Computed values

compound; symmetry; system; lab value; theory; remark; net magnetic moment μ [μ_B/atom]
O₄TiV(0 1 0); #7; thickness t = 13.7 Å; -; DFT (r2SCAN); -; 0.17
B₂CoFe₂Ni(1 1 0); #42; thickness t = 5.3 Å; -; DFT (r2SCAN); -; 1.05
AgCrSeTe; #8; -; -; DFT (PBEsol); -; 0.76
α-MnS(0 0 1); #225; thickness t = 10.2 Å; -; DFT (PBE); not the ground state; 2.36
BaSrCuO3; Pmmn; -; -; hybrid DFT (HSE06); doubtful; 0.17
CsCuCl2Br; Cmcm; (100) surface, 10.8 Å film; -; DFT (PBEsol); doubtful; 0.20
Ruddlesden-Popper CoNdO₄Sr; #107; -; -; DFT (PBEsol); -; 0.44
Al₂CoCu(1 1 0); #123; thickness t = 8.2 Å; -; DFT (PBE); -; 0.11
hcp Co(101̄0); #194; thickness t = 12.8 Å; -; DFT (PBE); -; 1.64
CoSi₂; -; (110)-oriented film, ~9 Å thick, outermost Si replaced by Ti; -; DFT (r2SCAN); -; 0.03
Al₄CuO₈Zn; #216; -; -; PBE+D3(BJ); -; 0.07
L12 MnPt₃(1 1 1); #221; thickness t = 6.7 Å; -; DFT (PBEsol); -; 1.11
CsCl-type MnNi; -; -; -; BLYP; -; 2.14
GaMnNi₂; #139; -; GaMnNi2 (Fm-3m): saturation moment per atom 1.05 μB; AM05; -; 1.03
austenite (Fe); -; (0 0 1) facet, thickness t = 7.0 Å; -; DFT (PBEsol); not the ground state; 2.56
O₄VW(1 0 0); #65; thickness t = 13.3 Å; -; DFT (PBE); -; 0.29